compound	system	method	remark	result
V_O in a-In-Ga-Zn-O (In:Ga:Zn = 5:1:3)	mean value over samples	DD-PBE0 + transition-state theory with r2SCAN prefactors	a learned potential made the glass; not checked against measurements	common logarithm of the defect's effective diffusion coefficient in cm² s⁻¹, 100 °C, EF = EC, trapping at charge 0 included -20.3; common logarithm of the defect's effective diffusion coefficient in cm² s⁻¹, 200 °C, EF = EC, trapping at charge 0 included -16.3; common logarithm of the defect's effective diffusion coefficient in cm² s⁻¹, 300 °C, EF = EC, trapping at charge 0 included -13.7; common logarithm of the defect's effective diffusion coefficient in cm² s⁻¹, 400 °C, EF = EC, trapping at charge 0 included -11.9
interstitial hydrogen in amorphous gallium zinc oxide (Ga:Zn = 1:2)	structure 4, 156 atoms per cell	r2SCAN + transition-state theory	a learned potential made the glass; the activation energy is too high, to judge by measurements	common logarithm of the defect's effective diffusion coefficient in cm² s⁻¹, 100 °C, EF = EC, trapping at charge -1 included -18.2; common logarithm of the defect's effective diffusion coefficient in cm² s⁻¹, 200 °C, EF = EC, trapping at charge -1 included -14.6; common logarithm of the defect's effective diffusion coefficient in cm² s⁻¹, 300 °C, EF = EC, trapping at charge -1 included -12.3; common logarithm of the defect's effective diffusion coefficient in cm² s⁻¹, 400 °C, EF = EC, trapping at charge -1 included -10.6
V_O in a-In-Ga-Zn-O (In:Ga:Zn = 3:2:1)	mean value over samples	DD-PBE0 + transition-state theory with r2SCAN prefactors	a learned potential made the glass; not checked against measurements	common logarithm of the defect's effective diffusion coefficient in cm² s⁻¹, 100 °C, EF = EC, trapping at charge 0 included -24.4; common logarithm of the defect's effective diffusion coefficient in cm² s⁻¹, 200 °C, EF = EC, trapping at charge 0 included -19.3; common logarithm of the defect's effective diffusion coefficient in cm² s⁻¹, 300 °C, EF = EC, trapping at charge 0 included -16.0; common logarithm of the defect's effective diffusion coefficient in cm² s⁻¹, 400 °C, EF = EC, trapping at charge 0 included -13.7
an O vacancy in amorphous Ga-Zn oxide (Ga:Zn = 1:1)	162-atom sample no. 6	DD-PBE0 + transition-state theory with r2SCAN prefactors	a learned potential made the glass; not checked against measurements	common logarithm of the defect's effective diffusion coefficient in cm² s⁻¹, 100 °C, EF = EC, trapping at charge 0 included -46.7; common logarithm of the defect's effective diffusion coefficient in cm² s⁻¹, 200 °C, EF = EC, trapping at charge 0 included -37.1; common logarithm of the defect's effective diffusion coefficient in cm² s⁻¹, 300 °C, EF = EC, trapping at charge 0 included -30.8; common logarithm of the defect's effective diffusion coefficient in cm² s⁻¹, 400 °C, EF = EC, trapping at charge 0 included -26.4
an O vacancy in amorphous InGaZnO4 of low density (4.75 g/cm³)	mean over samples	HSE06 (relaxed in HSE06) + transition-state theory with r2SCAN prefactors	a learned potential made the glass; not checked against measurements	common logarithm of the defect's effective diffusion coefficient in cm² s⁻¹, 100 °C, EF = EC, trapping at charge 0 included -28.9; common logarithm of the defect's effective diffusion coefficient in cm² s⁻¹, 200 °C, EF = EC, trapping at charge 0 included -23.0; common logarithm of the defect's effective diffusion coefficient in cm² s⁻¹, 300 °C, EF = EC, trapping at charge 0 included -19.1; common logarithm of the defect's effective diffusion coefficient in cm² s⁻¹, 400 °C, EF = EC, trapping at charge 0 included -16.4
V_O in a-In-Ga-Zn-O (In:Ga:Zn = 2:1:3)	structure 6, 162 atoms per cell	HISS + transition-state theory with r2SCAN prefactors	a learned potential made the glass; not checked against measurements; the highest saddle's energy is only estimated	log10(D [cm²/s]) (q = +2, T = 100 °C) -22.0; log10(D [cm²/s]) (q = +2, T = 200 °C) -17.8; log10(D [cm²/s]) (q = +2, T = 300 °C) -15.0; log10(D [cm²/s]) (q = +2, T = 400 °C) -13.1
H_i in amorphous In₂O₃	structure 6, 180 atoms per cell	HSE06 (relaxed in HSE06) + transition-state theory with r2SCAN prefactors	a learned potential made the glass; the activation energy is too high, to judge by measurements	log10(D [cm²/s]) (q = +1, T = 100 °C) -19.3; log10(D [cm²/s]) (q = +1, T = 200 °C) -15.6; log10(D [cm²/s]) (q = +1, T = 300 °C) -13.1; log10(D [cm²/s]) (q = +1, T = 400 °C) -11.4
interstitial H in amorphous In-Ga-Zn oxide (In:Ga:Zn = 1:2:1)	171-atom sample no. 7	r2SCAN + transition-state theory	a learned potential made the glass; the activation energy is too high, to judge by measurements	common logarithm of the defect's effective diffusion coefficient in cm² s⁻¹, 100 °C, EF = EC, trapping at charge -1 included -17.7; common logarithm of the defect's effective diffusion coefficient in cm² s⁻¹, 300 °C, EF = EC, trapping at charge -1 included -12.0; common logarithm of the defect's effective diffusion coefficient in cm² s⁻¹, 400 °C, EF = EC, trapping at charge -1 included -10.5
missing oxygen atom in amorphous Ga-Zn oxide with an Ga-to-Zn atomic ratio of 2:1	structure 8, 168 atoms per cell	HISS + transition-state theory with r2SCAN prefactors	a learned potential made the glass; not checked against measurements; corrected for the glass's own relaxation	log10(D [cm²/s]) (q = +2, T = 100 °C) -24.8; log10(D [cm²/s]) (q = +2, T = 200 °C) -19.9; log10(D [cm²/s]) (q = +2, T = 300 °C) -16.8; log10(D [cm²/s]) (q = +2, T = 400 °C) -14.6
an O vacancy in amorphous In-Zn oxide (In:Zn = 2:1)	168-atom sample no. 8	HSE06 + transition-state theory with r2SCAN prefactors	a learned potential made the glass; not checked against measurements; the highest saddle's energy is only estimated; corrected for the glass's own relaxation	log10(D [cm²/s]) (q = +2, T = 100 °C) -21.7; log10(D [cm²/s]) (q = +2, T = 200 °C) -17.0; log10(D [cm²/s]) (q = +2, T = 300 °C) -13.9; log10(D [cm²/s]) (q = +2, T = 400 °C) -11.8
interstitial hydrogen in amorphous indium gallium oxide (In:Ga = 1:1)	structure 1, 180 atoms per cell	DD-PBE0 + transition-state theory with r2SCAN prefactors	a learned potential made the glass; the activation energy is too high, to judge by measurements	log10(D [cm²/s]) (q = +1, T = 100 °C) -20.5; log10(D [cm²/s]) (q = +1, T = 200 °C) -16.5; log10(D [cm²/s]) (q = +1, T = 300 °C) -13.9; log10(D [cm²/s]) (q = +1, T = 400 °C) -12.0
H interstitial in 1:4:1 (In:Ga:Zn) amorphous In-Ga-Zn oxide	structure 4, 174 atoms per cell	HSE06 (relaxed in HSE06) + transition-state theory with r2SCAN prefactors	a learned potential made the glass; the activation energy is too high, to judge by measurements	common logarithm of the defect's effective diffusion coefficient in cm² s⁻¹, 100 °C, EF = EC, trapping at charge -1 included -22.8; common logarithm of the defect's effective diffusion coefficient in cm² s⁻¹, 200 °C, EF = EC, trapping at charge -1 included -18.4; common logarithm of the defect's effective diffusion coefficient in cm² s⁻¹, 300 °C, EF = EC, trapping at charge -1 included -15.4; common logarithm of the defect's effective diffusion coefficient in cm² s⁻¹, 400 °C, EF = EC, trapping at charge -1 included -13.4
H interstitial in 4:2:3 (In:Ga:Zn) amorphous In-Ga-Zn oxide	structure 6, 168 atoms per cell	HSE06 + transition-state theory with r2SCAN prefactors	a learned potential made the glass; the activation energy is too high, to judge by measurements	log10(D [cm²/s]) (q = +1, T = 100 °C) -17.1; log10(D [cm²/s]) (q = +1, T = 200 °C) -13.7; log10(D [cm²/s]) (q = +1, T = 300 °C) -11.5; log10(D [cm²/s]) (q = +1, T = 400 °C) -10.0
V_O in a-In-Ga-Zn-O (In:Ga:Zn = 4:1:1)	structure 3, 174 atoms per cell	HSE06 (relaxed in HSE06) + transition-state theory with r2SCAN prefactors	a learned potential made the glass; not checked against measurements	common logarithm of the defect's effective diffusion coefficient in cm² s⁻¹, 100 °C, EF = EC, trapping at charge 0 included -16.1; common logarithm of the defect's effective diffusion coefficient in cm² s⁻¹, 200 °C, EF = EC, trapping at charge 0 included -13.1; common logarithm of the defect's effective diffusion coefficient in cm² s⁻¹, 300 °C, EF = EC, trapping at charge 0 included -11.3; common logarithm of the defect's effective diffusion coefficient in cm² s⁻¹, 400 °C, EF = EC, trapping at charge 0 included -9.9
interstitial hydrogen in amorphous indium zinc oxide (In:Zn = 1:5)	structure 3, 150 atoms per cell	HSE06 + transition-state theory with r2SCAN prefactors	a learned potential made the glass; the activation energy is too high, to judge by measurements	log10(D [cm²/s]) (q = +1, T = 100 °C) -16.7; log10(D [cm²/s]) (q = +1, T = 200 °C) -13.4; log10(D [cm²/s]) (q = +1, T = 300 °C) -11.3; log10(D [cm²/s]) (q = +1, T = 400 °C) -9.8
H interstitial in 2:3:1 (In:Ga:Zn) amorphous In-Ga-Zn oxide	structure 8, 174 atoms per cell	HSE06 (relaxed in HSE06) + transition-state theory with r2SCAN prefactors	a learned potential made the glass; the activation energy is too high, to judge by measurements	common logarithm of the defect's effective diffusion coefficient in cm² s⁻¹, 300 °C, EF = EC, trapping at charge -1 included -12.9; common logarithm of the defect's effective diffusion coefficient in cm² s⁻¹, 400 °C, EF = EC, trapping at charge -1 included -11.2